Calculated properties

Q: What does optB88-vdW give for Rb2K2Na4SeS3 [I4mm] (remark: doubtful: it includes the strain energy of another functional's geometry)?
A: The RbKNa<sub>2</sub>Se<sub>2</sub>–RbKNa<sub>2</sub>S<sub>2</sub> mixing energy (P4mm endmembers as reference) is 5.511 meV per atom.